Calculated properties

crystal & symmetry & system & method & result \\
\hline
Au2SnGe & R-3m & 119Sn Mössbauer spectrum & DFT (r2SCAN) & δ(Sn) relative to CaSnO$_{3}$ or SnO$_{2}$ 2.48 mm/s; Sn Mössbauer ΔE$_{Q}$ 0.06 mm/s; zz component of the Sn electric-field-gradient tensor in its principal axis system -0.70 ×10²¹ V/m²; (V$_{xx}$ − V$_{yy}$)/V$_{zz}$ at the Sn site 0.04 \\
orthorhombic LaYGaSn & Amm2 & 119Sn Mössbauer parameters & DFT (r2SCAN) & δ(Sn) relative to CaSnO$_{3}$ or SnO$_{2}$ 1.80 mm/s; Sn Mössbauer ΔE$_{Q}$ 0.78 mm/s; zz component of the Sn electric-field-gradient tensor in its principal axis system 8.25 ×10²¹ V/m²; (V$_{xx}$ − V$_{yy}$)/V$_{zz}$ at the Sn site 0.97 \\
hexagonal Ti$_{4}$GaSnC$_{2}$ & P$\bar{6}$m2 & 119Sn Mössbauer parameters & DFT (r2SCAN) & δ(Sn) relative to CaSnO$_{3}$ or SnO$_{2}$ 2.04 mm/s; Sn Mössbauer ΔE$_{Q}$ 2.47 mm/s; zz component of the Sn electric-field-gradient tensor in its principal axis system -29.8 ×10²¹ V/m²; (V$_{xx}$ − V$_{yy}$)/V$_{zz}$ at the Sn site 0.00 \\
monoclinic Pb$_{2}$SnAt$_{6}$ & C2/m & 119Sn Mössbauer parameters & r2SCAN+rVV10 & δ(Sn) relative to CaSnO$_{3}$ or SnO$_{2}$ 3.92 mm/s; Sn Mössbauer ΔE$_{Q}$ -0.02 mm/s; zz component of the Sn electric-field-gradient tensor in its principal axis system 0.23 ×10²¹ V/m²; (V$_{xx}$ − V$_{yy}$)/V$_{zz}$ at the Sn site 0.75 \\
cubic MnNiRhSn & F$\bar{4}$3m & 119Sn Mössbauer parameters & DFT (r2SCAN) & δ(Sn) relative to CaSnO$_{3}$ or SnO$_{2}$ 1.25 mm/s; Sn Mössbauer ΔE$_{Q}$ 0.00 mm/s \\
tetragonal LaRhCuGaSn & P4/nmm & 119Sn Mössbauer parameters & DFT (r2SCAN) & δ(Sn) relative to CaSnO$_{3}$ or SnO$_{2}$ 1.69 mm/s; Sn Mössbauer ΔE$_{Q}$ -0.14 mm/s; zz component of the Sn electric-field-gradient tensor in its principal axis system 1.68 ×10²¹ V/m²; (V$_{xx}$ − V$_{yy}$)/V$_{zz}$ at the Sn site 0.00 \\
trigonal MgCdSnCl$_{6}$ & P$\bar{3}$1c & 119Sn Mössbauer parameters & r2SCAN+rVV10 & δ(Sn) relative to CaSnO$_{3}$ or SnO$_{2}$ 4.40 mm/s; Sn Mössbauer ΔE$_{Q}$ 0.02 mm/s; zz component of the Sn electric-field-gradient tensor in its principal axis system -0.26 ×10²¹ V/m²; (V$_{xx}$ − V$_{yy}$)/V$_{zz}$ at the Sn site 0.00 \\
BaAuGa2Sn & I4mm & 119Sn Mössbauer spectrum & DFT (r2SCAN) & δ(Sn) relative to CaSnO$_{3}$ or SnO$_{2}$ 2.06 mm/s; Sn Mössbauer ΔE$_{Q}$ 0.12 mm/s; zz component of the Sn electric-field-gradient tensor in its principal axis system -1.44 ×10²¹ V/m²; (V$_{xx}$ − V$_{yy}$)/V$_{zz}$ at the Sn site 0.00 \\
hexagonal La$_{3}$AuSnS$_{7}$ & P6$_{3}$ & 119Sn Mössbauer parameters & DFT (r2SCAN) & δ(Sn) relative to CaSnO$_{3}$ or SnO$_{2}$ 1.33 mm/s; Sn Mössbauer ΔE$_{Q}$ 0.32 mm/s; zz component of the Sn electric-field-gradient tensor in its principal axis system -3.91 ×10²¹ V/m²; (V$_{xx}$ − V$_{yy}$)/V$_{zz}$ at the Sn site 0.00 \\
YCuSnSe3 & P21/m & 119Sn Mössbauer spectrum & DFT (r2SCAN) & δ(Sn) relative to CaSnO$_{3}$ or SnO$_{2}$ 3.98 mm/s; Sn Mössbauer ΔE$_{Q}$ -0.27 mm/s; zz component of the Sn electric-field-gradient tensor in its principal axis system 2.90 ×10²¹ V/m²; (V$_{xx}$ − V$_{yy}$)/V$_{zz}$ at the Sn site 0.91 \\
monoclinic CoSnSe$_{3}$ & P2$_{1}$/m & 119Sn Mössbauer parameters & r2SCAN+rVV10 & δ(Sn) relative to CaSnO$_{3}$ or SnO$_{2}$ 2.50 mm/s; Sn Mössbauer ΔE$_{Q}$ 0.39 mm/s; zz component of the Sn electric-field-gradient tensor in its principal axis system -4.73 ×10²¹ V/m²; (V$_{xx}$ − V$_{yy}$)/V$_{zz}$ at the Sn site 0.16 \\
PtSnSe & Pca21 & 119Sn Mössbauer spectrum & DFT (r2SCAN) & δ(Sn) relative to CaSnO$_{3}$ or SnO$_{2}$ 1.92 mm/s; Sn Mössbauer ΔE$_{Q}$ -1.71 mm/s; zz component of the Sn electric-field-gradient tensor in its principal axis system 20.6 ×10²¹ V/m²; (V$_{xx}$ − V$_{yy}$)/V$_{zz}$ at the Sn site 0.04 \\
Hf6Sn2P & P-62m & 119Sn Mössbauer spectrum & DFT (r2SCAN) & δ(Sn) relative to CaSnO$_{3}$ or SnO$_{2}$ 1.61 mm/s; Sn Mössbauer ΔE$_{Q}$ -0.67 mm/s; zz component of the Sn electric-field-gradient tensor in its principal axis system 8.08 ×10²¹ V/m²; (V$_{xx}$ − V$_{yy}$)/V$_{zz}$ at the Sn site 0.00 \\
Sr2Au6Sn3 & P-62m & 119Sn Mössbauer spectrum & DFT (r2SCAN) & δ(Sn) relative to CaSnO$_{3}$ or SnO$_{2}$ 1.81 mm/s; Sn Mössbauer ΔE$_{Q}$ -0.25 mm/s; zz component of the Sn electric-field-gradient tensor in its principal axis system 2.64 ×10²¹ V/m²; (V$_{xx}$ − V$_{yy}$)/V$_{zz}$ at the Sn site 0.95 \\
hexagonal Sc$_{3}$Rh$_{2}$IrSn$_{3}$ & P$\bar{6}$2m & 119Sn Mössbauer parameters & DFT (r2SCAN) & δ(Sn) relative to CaSnO$_{3}$ or SnO$_{2}$ 1.60 mm/s; Sn Mössbauer ΔE$_{Q}$ -1.09 mm/s; zz component of the Sn electric-field-gradient tensor in its principal axis system 12.7 ×10²¹ V/m²; (V$_{xx}$ − V$_{yy}$)/V$_{zz}$ at the Sn site 0.45 \\
tetragonal La$_{2}$Pt$_{2}$Sn & P4/mbm & 119Sn Mössbauer parameters & DFT (r2SCAN) & δ(Sn) relative to CaSnO$_{3}$ or SnO$_{2}$ 2.08 mm/s; Sn Mössbauer ΔE$_{Q}$ -0.23 mm/s; zz component of the Sn electric-field-gradient tensor in its principal axis system 2.72 ×10²¹ V/m²; (V$_{xx}$ − V$_{yy}$)/V$_{zz}$ at the Sn site 0.00 \\
monoclinic Ca$_{2}$Rh$_{2}$Ga$_{3}$Sn & Cm & 119Sn Mössbauer parameters & DFT (r2SCAN) & δ(Sn) relative to CaSnO$_{3}$ or SnO$_{2}$ 1.81 mm/s; Sn Mössbauer ΔE$_{Q}$ -1.05 mm/s; zz component of the Sn electric-field-gradient tensor in its principal axis system 12.6 ×10²¹ V/m²; (V$_{xx}$ − V$_{yy}$)/V$_{zz}$ at the Sn site 0.00 \\
monoclinic Ni$_{2}$Pt$_{6}$Sn & C2/m & 119Sn Mössbauer parameters & DFT (r2SCAN) & δ(Sn) relative to CaSnO$_{3}$ or SnO$_{2}$ 1.15 mm/s; Sn Mössbauer ΔE$_{Q}$ 0.64 mm/s; zz component of the Sn electric-field-gradient tensor in its principal axis system -7.69 ×10²¹ V/m²; (V$_{xx}$ − V$_{yy}$)/V$_{zz}$ at the Sn site 0.11 \\
orthorhombic TiSnO$_{4}$ & Cmmm & 119Sn Mössbauer parameters & DFT (r2SCAN) & δ(Sn) relative to CaSnO$_{3}$ or SnO$_{2}$ 0.08 mm/s; Sn Mössbauer ΔE$_{Q}$ 0.46 mm/s; zz component of the Sn electric-field-gradient tensor in its principal axis system -5.36 ×10²¹ V/m²; (V$_{xx}$ − V$_{yy}$)/V$_{zz}$ at the Sn site 0.45 \\
tetragonal HfNi$_{9}$Sn$_{2}$ & P4/mmm & 119Sn Mössbauer parameters & DFT (r2SCAN) & δ(Sn) relative to CaSnO$_{3}$ or SnO$_{2}$ 1.39 mm/s; Sn Mössbauer ΔE$_{Q}$ -0.05 mm/s; zz component of the Sn electric-field-gradient tensor in its principal axis system 0.63 ×10²¹ V/m²; (V$_{xx}$ − V$_{yy}$)/V$_{zz}$ at the Sn site 0.00 \\
tetragonal SrRhPdSnSb & P4/nmm & 119Sn Mössbauer parameters & DFT (r2SCAN) & δ(Sn) relative to CaSnO$_{3}$ or SnO$_{2}$ 1.84 mm/s; Sn Mössbauer ΔE$_{Q}$ 1.23 mm/s; zz component of the Sn electric-field-gradient tensor in its principal axis system -14.8 ×10²¹ V/m²; (V$_{xx}$ − V$_{yy}$)/V$_{zz}$ at the Sn site 0.00 \\
KErSnI6 & P312 & 119Sn Mössbauer spectrum & r2SCAN+rVV10 & δ(Sn) relative to CaSnO$_{3}$ or SnO$_{2}$ 4.04 mm/s; Sn Mössbauer ΔE$_{Q}$ 0.01 mm/s; zz component of the Sn electric-field-gradient tensor in its principal axis system -0.102 ×10²¹ V/m²; (V$_{xx}$ − V$_{yy}$)/V$_{zz}$ at the Sn site 0.00 \\
monoclinic AgSn & P2$_{1}$/m & 119Sn Mössbauer parameters & DFT (r2SCAN) & δ(Sn) relative to CaSnO$_{3}$ or SnO$_{2}$ 2.53 mm/s; Sn Mössbauer ΔE$_{Q}$ 0.77 mm/s; zz component of the Sn electric-field-gradient tensor in its principal axis system -9.24 ×10²¹ V/m²; (V$_{xx}$ − V$_{yy}$)/V$_{zz}$ at the Sn site 0.05 \\
LaPd4In2Sn & R-3m & 119Sn Mössbauer spectrum & DFT (r2SCAN) & δ(Sn) relative to CaSnO$_{3}$ or SnO$_{2}$ 1.65 mm/s; Sn Mössbauer ΔE$_{Q}$ -0.37 mm/s; zz component of the Sn electric-field-gradient tensor in its principal axis system 4.47 ×10²¹ V/m²; (V$_{xx}$ − V$_{yy}$)/V$_{zz}$ at the Sn site 0.00 \\